| Crystal | Case | Method | Remark | Distance from the Se atom to its nearest neighbour, O (charge +4) [Å] | Displacement of the Se atom from the lattice site (charge +4) [Å] | Distance from the Se atom to its nearest neighbour, O (charge +3) [Å] | Displacement of the Se atom from the lattice site (charge +3) [Å] | Distance from the Se atom to its nearest neighbour, O (charge +2) [Å] | Displacement of the Se atom from the lattice site (charge +2) [Å] |
|---|---|---|---|---|---|---|---|---|---|
| alpha-quartz GeO2 | Se_O center | DD-RSH-CAM | this charge state isn't settled | 1.72 | 1.12 | 1.69 | 1.19 | 1.86 | 1.26 |